{"formula": "(101)-oriented alpha-cristobalite SiO2 with 4.9 Q3 Si-OH surface sites per nm²", "case": "band of the O-H stretch of weakly hydrogen-bonded OH bonded to Si (one mode per cell) at the reacting site after the step Hf-O-H* + SiMe3(NMe2) → Hf-O-SiMe3* + HNMe2 (earlier: HfCl4 binds at O-H and loses Cl as HCl, then H2O replaces the grafted group's Cl with OH, releasing HCl (three times)), 1.6 nm² cell", "xc": "r²SCAN+rVV10", "remark": "such values missed their lab check in r2SCAN+rVV10; the product may have lower forms", "harmonic vibrational frequency [cm⁻¹]": 3756, "harmonic wavenumber with deuterium substituted for hydrogen [cm⁻¹]": 2735}
{"formula": "H/Si(111) (H-capped everywhere but the reacting site)", "case": "band of the twist of SiH2 bonded to two Si (mixed with the rock of SiH3 bonded to Si; one mode per cell) at the reacting site after the step Si2H6(g) → Si2H5* + H* (at two neighbouring top atoms (bare Si and bare Si)), 1.2 nm² cell", "xc": "PBEsol", "remark": "the product may have lower forms", "harmonic vibrational frequency [cm⁻¹]": 651}
{"formula": "monoclinic HfO2", "sg": "P21/c", "case": "Si on Hf's site next to Si on Hf's site, charge +1, C1 symmetry, local vibrational mode: the 2nd highest of 2, mainly a stretch of O-Si", "xc": "r2SCAN", "remark": "its lab check passed, but had no case like this", "harmonic frequency [cm⁻¹]": 873, "ω_harm (96-site cell, 1 k-point) [cm⁻¹]": 871, "harmonic vibrational wavenumber with ³⁰Si substituted for ²⁸Si at both Si atoms of the defect [cm⁻¹]": 864, "ω_harm (¹⁶O→¹⁸O, one O at 1.66 Å from defect Si) [cm⁻¹]": 850}
{"formula": "β-Si3N4(0001) with surface densities of 6.0 nm⁻² for NH2 and 6.0 nm⁻² for NH", "case": "band of the antisymmetric C-H stretch of CH2 bonded to two C (one mode per cell) at the reacting site after the step N-H* + Ru(EtCp)(dmpd) → N-Ru(EtCp)* + Hdmpd (dmpd = 2,4-dimethylpentadienyl), 1.5 nm² cell", "xc": "rev-vdW-DF2", "remark": "such values missed their lab check in r2SCAN+rVV10; the product may have lower forms", "harmonic vibrational frequency [cm⁻¹]": 2941}
{"formula": "wurtzite GaN", "case": "Be_{Ga}–S_{N}, charge 0, Cs symmetry, local vibrational mode: the 3rd highest of 5, mostly of atoms other than the defect's Be, in a phonon gap", "xc": "PBEsol at r²SCAN's lattice", "remark": "its lab check passed, but had no case like this", "harmonic frequency [cm⁻¹]": 394}